Calculated properties

Ru2Co2NiSi10 [R3m], +3% biaxial strain in the (0001) plane
functional: r²SCAN
density of states within about 0.4 eV of the Fermi energy: 0.372 states/eV per atom
total energy per atom referenced to zero strain: 21.72 meV per atom
average of the two in-plane principal stresses (tension taken as positive): 7.647 GPa

Mg5AgAuZn5 [Pm], -0.5% (010) biaxial strain
functional: PBEsol
remark: doubtful: the average over energy may be far from the value at the Fermi level itself, and can even change the other way
density of states within about 0.4 eV of the Fermi energy: 0.330 states/eV per atom

TiNbN2 [P2/m], -0.8% (001) biaxial strain
functional: LDA
density of states within about 0.4 eV of the Fermi energy: 0.408 states/eV per atom
total energy per atom referenced to zero strain: 2.182 meV per atom
average of the two in-plane principal stresses (tension taken as positive): -4.463 GPa

WRu3O8 [Pmmm], (001) biaxial strain, ε_∥ = +1%, ε_⊥ = 0
functional: TPSS
density of states within about 0.4 eV of the Fermi energy: 0.733 states/eV per atom

Ge2Si5C5 [Cm], at 8 GPa
functional: PBE
remark: doubtful: the cells may differ in a second way, such as a distortion that only some of them made, so their differences needn't come from the stated change
density of states within about 0.4 eV of the Fermi energy: 0.270 states/eV per atom

Cu3In5Sn3Sb [Amm2], ε_[010] = +1.6%, uniaxial
functional: r²SCAN+D3(BJ)
density of states within about 0.4 eV of the Fermi energy: 0.381 states/eV per atom

HfMn3Fe3SiGe5 [P2], +1.6% (100) biaxial strain
functional: r²SCAN
density of states within about 0.4 eV of the Fermi energy: 0.485 states/eV per atom
electron spin polarization in an energy window around E_F: 5.82 %
largest local magnetic moment (spin contribution): 2.825 Bohr magnetons

V2TaNbS8 [C2/m]
functional: r²SCAN
density of states within about 0.4 eV of the Fermi energy: 0.650 states/eV per atom

PtSb2 (platinum diantimonide) [Pa-3], at the lattice parameters of PtBi2
functional: rev-vdW-DF2
density of states within about 0.4 eV of the Fermi energy: 0.330 states/eV per atom

Al3B5N4P4 [Cm]
functional: PBE+D3(BJ)
density of states within about 0.4 eV of the Fermi energy: 0.140 states/eV per atom

Sr2PdAu3Ge4 [I212121]
functional: LAK
density of states within about 0.4 eV of the Fermi energy: 0.371 states/eV per atom

Mg2Pt2TlHgSi2 [P3m1]
functional: PBE
density of states within about 0.4 eV of the Fermi energy: 0.342 states/eV per atom

W2Mo2GeSi7 [Pm]
functional: LDA
density of states within about 0.4 eV of the Fermi energy: 0.140 states/eV per atom

PbRuO4 [P-42_1m]
functional: PBE
remark: doubtful: the average over energy may be far from the value at the Fermi level itself, and can even change the other way
density of states within about 0.4 eV of the Fermi energy: 0.406 states/eV per atom

LuBa2Cu3O6 [P4/mmm], -2.4% (001) biaxial strain
functional: PBEsol
remark: doubtful: the average over energy may be far from the value at the Fermi level itself, and can even change the other way
density of states within about 0.4 eV of the Fermi energy: 0.306 states/eV per atom

WTi3O8 [P2/m], at 7.5 GPa
functional: TPSS
density of states within about 0.4 eV of the Fermi energy: 0.377 states/eV per atom

Pb2CuB2O6 [R-3m], external pressure of 12 GPa
functional: r²SCAN
density of states within about 0.4 eV of the Fermi energy: 0.185 states/eV per atom
electron spin polarization in an energy window around E_F: -99.96 %
largest local magnetic moment (spin contribution): 0.706 Bohr magnetons

TaW2Mo3C6 [P3m1]
functional: PBEsol
density of states within about 0.4 eV of the Fermi energy: 0.280 states/eV per atom

Ti3Hf2W3Si8 [Pmm2]
functional: PBE
density of states within about 0.4 eV of the Fermi energy: 0.527 states/eV per atom

Fe4SbP [P4mm], at the lattice parameters of Fe4AsP
functional: revPBE
density of states within about 0.4 eV of the Fermi energy: 0.878 states/eV per atom
largest local magnetic moment (spin contribution): 2.333 Bohr magnetons

Ti5NbC3N3 [Cm], ε_[100] = -1.6%, uniaxial
functional: r²SCAN
density of states within about 0.4 eV of the Fermi energy: 0.320 states/eV per atom
total energy per atom referenced to zero strain: 3.994 meV per atom
σ (uniaxial, tension positive): -7.641 GPa

Fe3SSe2 [P-6m2]
functional: PBE
density of states within about 0.4 eV of the Fermi energy: 1.125 states/eV per atom
electron spin polarization in an energy window around E_F: -42.35 %
largest local magnetic moment (spin contribution): 2.648 Bohr magnetons

Fe3Co2Ni7 [P-4m2], -2.4% (001) biaxial strain
functional: PW91
density of states within about 0.4 eV of the Fermi energy: 0.752 states/eV per atom
electron spin polarization in an energy window around E_F: -54.59 %
largest local magnetic moment (spin contribution): 2.837 Bohr magnetons

Ti7NiSi8 [Pm]
functional: r²SCAN
density of states within about 0.4 eV of the Fermi energy: 0.545 states/eV per atom

ScTi4TaGa8 [C2/m], ε_[001] = -3%, uniaxial
functional: WC
density of states within about 0.4 eV of the Fermi energy: 0.669 states/eV per atom

V2Pt3SSe9 [P3m1]
functional: rVV10
density of states within about 0.4 eV of the Fermi energy: 0.480 states/eV per atom
electron spin polarization in an energy window around E_F: 63.45 %
largest local magnetic moment (spin contribution): 1.421 Bohr magnetons

Sn2Te3S [Cm], -3% (010) biaxial strain
functional: LDA
density of states within about 0.4 eV of the Fermi energy: 0.479 states/eV per atom

Nb5MoN6 [P-6m2], +1.6% (0001) biaxial strain
functional: PBEsol
density of states within about 0.4 eV of the Fermi energy: 0.197 states/eV per atom
total energy per atom referenced to zero strain: 12.14 meV per atom
average of the two in-plane principal stresses (tension taken as positive): 11.53 GPa

Al3B3N5As [P3m1], at the lattice parameters of Al3B3N5P
functional: rev-vdW-DF2
density of states within about 0.4 eV of the Fermi energy: 0.181 states/eV per atom

Al4HfZrC5 [R3m], -2% (0001) biaxial strain
functional: PBEsol
density of states within about 0.4 eV of the Fermi energy: 0.168 states/eV per atom
total energy per atom referenced to zero strain: 14.88 meV per atom
average of the two in-plane principal stresses (tension taken as positive): -10.40 GPa

MgAl2 [Cmmm]
functional: r²SCAN+D3(BJ)
density of states within about 0.4 eV of the Fermi energy: 0.358 states/eV per atom

Co3CdN [Pm-3m], spins ferromagnetic
functional: r²SCAN
density of states within about 0.4 eV of the Fermi energy: 0.580 states/eV per atom
electron spin polarization in an energy window around E_F: -57.14 %
largest local magnetic moment (spin contribution): 1.258 Bohr magnetons